Calculated properties

When the band of the torsion of OH bonded to Ge (one mode per cell) at the reacting site after the step O-H* + Hf(NMe2)4 → O-Hf(NMe2)3* + HNMe2 on Ge(100)-(2×1) with coadsorbed OH and H (one pair per dimer, all OH along one edge of the dimer row) (supercell cross-section 1.3 nm²) is calculated with r2SCAN+rVV10 (remark: not checked against measurements; this method's intensities are noisy on Si and Ge, and weak ones by twofold or more; the product may have lower forms), the infrared intensity (per cell, field normal to the surface) is 0.2 km/mol.